Q: What does HSE06 (relaxed in HSE06) give for amorphous indium zinc oxide (2:1 In:Zn) with one O replaced by F (O site, d(O–In) = 2.11, 2.14, 2.16 Å and d(O–Zn) = 2.39 Å in the defect-free cell) (remark: a learned potential made the glass; not checked against measurements; one site in one model; includes a lasting rearrangement of the glass)?
A: The transition level below conduction band (+1/-1) is -1.02 eV.

Task: estimate the HISS result for O vacancy in amorphous In–Zn–O with a cation ratio In:Zn of 1:2 (sample average) (remark: a learned potential made the glass; not checked against measurements; some of its traps are shallow in r2SCAN, and may ionise in a larger cell).
Answer: transition level below conduction band (+2/0, between each charge's most stable site) -0.09 eV

Q: What does HSE06 (relaxed in HSE06) give for N on O's site in amorphous In-Ga-Zn oxide (In:Ga:Zn = 1:1:4) (at an O site originally bonded to Zn at 1.94 Å, Zn at 1.99 Å, Zn at 2.01 Å, Zn at 2.02 Å) (remark: a learned potential made the glass; not checked against measurements, and a related check on crystals missed; one site in one model; may include the glass's own relaxation)?
A: The transition level below conduction band (0/-1) is 0.74 eV and the transition level above valence band (0/-1) is 1.69 eV.

Q: What does HISS give for interstitial O in amorphous InGaZnO4 (at a site where it rests at charge 0 as a peroxide ion, with O bonded to Ga at 1.94 Å, Ga at 2.32 Å, and O bonded to Ga at 1.89 Å, Zn at 2.27 Å, Zn at 2.36 Å) (remark: a learned potential made the glass; not checked against measurements, and a related check on crystals missed; a single hole may be bound too weakly; one site in one model)?
A: The transition level below conduction band (0/-1) is 0.81 eV, the transition level below conduction band (-1/-2) is 2.24 eV, the transition level above valence band (0/-1) is 2.68 eV and the transition level above valence band (-1/-2) is 1.26 eV.

Q: What does DD-PBE0 give for amorphous indium gallium oxide (3:1 In:Ga) with one O replaced by F (on O site, pre-defect bond distances 1.97 Å to Ga and 2.12/2.19/2.32 Å to In) (remark: a learned potential made the glass; not checked against measurements; one site in one model)?
A: The transition level below conduction band (+1/-1) is -0.90 eV.

Q: What does r2SCAN give for an interstitially incorporated O$_{2}$ molecule in amorphous indium-zinc oxide (In:Zn molar ratio of 1:1) (at a site beside a void where it rests at charge -1 as a superoxide ion, with O bonded to Zn at 1.99 Å, Zn at 2.09 Å, and O bonded to Zn at 2.32 Å, In at 2.41 Å) (remark: a learned potential made the glass; not checked against measurements, and a related check on crystals missed; one site in one model; includes a lasting rearrangement of the glass)?
A: The transition level below conduction band (-1/-2) is 0.47 eV.

Q: What does HSE06 (relaxed in HSE06) give for nitrogen substituting for oxygen in amorphous indium gallium zinc oxide (In:Ga:Zn = 4:2:3) (O site with bonds of 1.88 Å to Ga, 2.05 and 2.06 Å to Zn and 2.41 Å to In before substitution) (remark: a learned potential made the glass; not checked against measurements, and a related check on crystals missed; the RPA puts such levels lower in energy; one site in one model)?
A: The transition level below conduction band (+1/-1) is 1.14 eV.

Q: What does HSE06 (relaxed in HSE06) give for H interstitial in an amorphous Ga-Zn mixed oxide (Ga:Zn = 1:1 by moles of metal) (averaged across sites) (remark: a learned potential made the glass; not checked against measurements; the RPA puts such levels lower in energy)?
A: The transition level below conduction band (+1/-1, counting only the hydride at -1) is -0.32 eV.